Calculations on an M-phase (P21/c) Hf0.5Zr0.5O2 (111) film with 5 layers of metal ions and vacuum on both sides (3 HCl adsorbed on each side of the slab per 49 Å² cell, alternating Hf and Zr cation planes) with r²SCAN+rVV10 (remark: not checked against measurements) yield a mean bond length of OH bound to 2 cations (at the surface) of 2.11 Å, a mean Bader charge of OH bound to 2 cations (at the surface) of -0.68 e, a mean bond length of OH bound to 3 cations (at the surface) of 2.20 Å and a mean Bader charge of OH bound to 3 cations (at the surface) of -0.67 e.